First-principles data

Crystal & Space group & Theory & Result \\
\hline
Y2Au5F21 & P2/c & r²SCAN & first-order pressure coefficient of the electronic gap 29.2 meV/GPa; computed volumetric deformation potential of the energy gap -0.93 eV; computed logarithmic volume derivative of the minimum direct bandgap -1.25 eV; bulk modulus under hydrostatic loading 32.0 GPa \\
Eu3ReO6 & P21/c & r²SCAN & formation energy per atom -2.78 eV/atom \\
KGdMnSe$_3$ & Cmcm, #63 & r²SCAN+rVV10 & b-axis hole mass m$_h$,b 1.2 m_0; effective hole mass along the crystallographic c axis 3.8 m_0; m$_h$* along a 5.4 m_0 \\
Li$_4$Ce$_3$YSe$_8$ & R-3m, #166 & r²SCAN & EFG V$_{zz}$ (Y) 0.67 ×10²¹ V/m²; quadrupole asymmetry parameter for yttrium 0.00 \\
BaGaAl & C2, #5 & r²SCAN & mean atoms-in-molecules (AIM) basin volume for Ba 30.7 Å^3; mean atoms-in-molecules (AIM) basin volume for Ga 32.5 Å^3; mean atoms-in-molecules (AIM) basin volume for Al 25.0 Å^3 \\
Mg2AgAu5 & Pbam & r²SCAN & imaginary part of the dielectric constant due to interband transitions at 0.5 eV 79; imaginary part of the dielectric constant due to interband transitions at 0.75 eV 29; imaginary part of the dielectric constant due to interband transitions at 1 eV 16; imaginary part of the dielectric constant due to interband transitions at 1.25 eV 7.7; imaginary part of the dielectric constant due to interband transitions at 1.5 eV 5.1; imaginary part of the dielectric constant due to interband transitions at 2 eV 6.6 \\
K$_3$CrO$_3$F$_3$ & R3, #146 & r²SCAN & electron effective mass in the ab plane 6.2 m_0; c-axis electron effective mass 5.4 m_0 \\
Ba$_2$Pd$_6$AuSi & C2/m, #12 & r²SCAN & maximum ρλ over the transport axes 34.2 ×10⁻¹⁶ Ω m² \\
Ra5HO4 & C2/m & r²SCAN & maximum ρλ over the transport axes 46.0 ×10⁻¹⁶ Ω m² \\
Y$_3$CoNi$_2$ & P4/mmm, #123 & r²SCAN & cell volume per atom 19.2 Å³/atom \\
BaZn$_2$Ge$_2$ & I4/mmm, #139 & r²SCAN & shear modulus G 39.3 GPa; Young modulus 96.5 GPa; Poisson's ratio σ 0.23; mass density 6.35 g cm⁻³; bulk modulus under hydrostatic loading 59.3 GPa; Ranganathan–Ostoja-Starzewski anisotropy index 0.18 \\
Li$_2$MnBr$_6$ & R-3, #148 & r²SCAN+U+rVV10 & energy above the hull (EAH) 59 meV/atom; mass density 4.12 g cm⁻³ \\
Rb3KCu2F9 & P-3m1 & HSE06 & computed bandgap 0.97 eV \\
SrPtGa$_2$ & Cmcm, #63 & r²SCAN & mean Bader charge on strontium atoms 1.38 e; mean Bader charge on platinum atoms -1.54 e; mean Bader charge on gallium atoms 0.08 e \\
Ba$_2$ZnO$_3$ & C2/c, #15 & r²SCAN & effective hole mass along a direction tilted 11° from the normal to the a–b plane 3.5 m_0; b-axis hole mass m$_h$,b 7.8 m_0; effective mass of holes at 11° to the a-axis 10 m_0 \\
CaGaAl & C2/m, #12 & r²SCAN & cell volume per atom 21.6 Å³/atom \\
Na$_2$CuNiF$_7$ & Imma, #74 & r²SCAN+U & electron effective mass m* 2.40 m_0 \\
Cs$_7$Nb(SO$_4$)$_6$ & R-3, #148 & r²SCAN & formation energy per atom -1.96 eV/atom \\
CuZnP$_4$O$_{12}$ & C2/c, #15 & r²SCAN+U & Zn NQCC (absolute value) 20.5 MHz; highest NQR transition frequency for Zn 6.12 MHz \\
NbNi15Ge4 & P4/mmm & r²SCAN & PDOS(E$_F$) of niobium 4d orbitals per eV per atom of Nb 0.11; PDOS(E$_F$) of nickel 3d orbitals per eV per atom of Ni 0.23; PDOS(E$_F$) of germanium 4s orbitals per eV per atom of Ge 0.002; PDOS(E$_F$) of germanium 4p orbitals per eV per atom of Ge 0.14 \\
Zr$_4$IrPd$_3$ & Pm, #6 & r²SCAN & shear modulus G 37.1 GPa; Young modulus 103 GPa; Poisson's ratio σ 0.39; mass density 9.64 g cm⁻³; bulk modulus under hydrostatic loading 147 GPa; Ranganathan–Ostoja-Starzewski anisotropy index 1.2 \\
CuPdRh$_2$O$_6$ & Cmmm, #65 & r²SCAN+U & cell volume per atom 11.0 Å³/atom \\
La3Pd4Zn2 & C2/m & r²SCAN & cell volume per atom 22.1 Å³/atom \\
CuAuSb$_3$ & P-6c2, #188 & r²SCAN & computed bandgap 0.00 eV \\